Task: estimate the LDA result for GeMg₄Mn₄Si₃ [I4mm] (remark: not the ground state).
Answer: net magnetic moment μ 0.50 μ_B/atom

Task: estimate the r²SCAN result for Al₄N₃P [Pm].
Answer: mh* (harmonic average over directions) 0.394 m0